Task: estimate the PBEsol result for Pb2SnTiO6 in P4/mmm (remark: doubtful).
Answer: effective mass of electrons 0.70 m₀

Task: estimate the RPBE+D3(BJ) result for Sn3S2Se4 in R3.
Answer: effective mass of electrons 0.30 m₀

Task: estimate the LAK result for Ca2TiSiO6 in P4/mmm (remark: doubtful).
Answer: effective mass of electrons 0.63 m₀

Task: estimate the r2SCAN result for GaB4N5 in R3m (-1% biaxial strain in the (10-10) plane).
Answer: effective mass of electrons 0.47 m₀

Q: What does PBE give for CsCl-type cesium auride?
A: The effective mass of electrons is 0.27 m₀.

Q: What does PBEsol give for Pb2ZrGeN4 in Cm (pressure: 10 GPa)?
A: The effective mass of electrons is 0.48 m₀.

Task: estimate the PW91 result for Y3In2Al3N8 in Cm ((001) in-plane biaxial strain of -2.4%) (remark: doubtful).
Answer: effective mass of electrons 0.46 m₀

Task: estimate the PBEsol result for maricite NaMnPO4 in Pnma (remark: not the ground state).
Answer: effective mass of electrons 1.15 m₀

Task: estimate the LDA result for YScGa2O6 in R3 (lattice fixed to that of YScAl2O6).
Answer: effective mass of electrons 0.42 m₀

Task: estimate the WC result for MgZn2Se3 in Imm2.
Answer: effective mass of electrons 0.13 m₀

Q: What does PBEsol give for HfZr2SiO8 in C222?
A: The effective mass of electrons is 0.84 m₀.

Q: What does WC give for InAlO3 in R32?
A: The effective mass of electrons is 0.25 m₀.

Q: What does GFN1-xTB (tight binding) give for WMoS3Se in Cm ((100) in-plane biaxial strain of -1.5%) (remark: doubtful: it relaxed to a cell whose proportions differ from the given one's by over 8%)?
A: The effective mass of electrons is 1.01 m₀.

Task: estimate the PBEsol result for PbZrO3 (PZO) in Pm-3m (lattice fixed to that of PbTiO3).
Answer: effective mass of electrons 0.24 m₀

Task: estimate the PBE result for monoclinic aluminum niobate in C2/m (+1% strain along the [100] axis, no transverse cell relaxation) (remark: doubtful).
Answer: effective mass of electrons 1.45 m₀

Task: estimate the LAK result for GaVO4 (gallium vanadate) in Cmmm.
Answer: effective mass of electrons 0.85 m₀

Q: What does r2SCAN+rVV10 give for CsCNS in Pnma (shear strain of +3.6% between the [010] and [001] directions)?
A: The effective mass of electrons is 0.86 m₀.

Q: What does PBEsol give for Sc2InAl2N5 in Immm (+1.5% axial strain in the [100] direction)?
A: The effective mass of electrons is 0.65 m₀.

Task: estimate the PBEsol result for HfGeO4 (hafnium germanate) in P-4m2.
Answer: effective mass of electrons 0.23 m₀

Task: estimate the GLLB-SC result for WMoS2Se2 in P3m1 ((0001) in-plane biaxial strain of -3.6%).
Answer: effective mass of electrons 0.64 m₀

Q: What does AM05 give for 6H-silicon carbide in P63mc (remark: doubtful: the k-points may have missed a band edge, or a crossing of bands)?
A: The effective mass of electrons is 0.49 m₀.
In experiments on SiC (P63mc), the electron mass is 0.61 m_e (6H).

Q: What does PBEsol give for Pb3SnTi2O9 in Cmmm (remark: doubtful)?
A: The effective mass of electrons is 1.20 m₀.

Task: estimate the PBEsol result for Cs2NiF6 (cesium hexafluoronickelate(IV)) in Fm-3m.
Answer: effective mass of electrons 5.66 m₀

Q: What does PBE give for InGaAl2O6 in Cm ((010) in-plane biaxial strain of +1.5%)?
A: The effective mass of electrons is 0.30 m₀.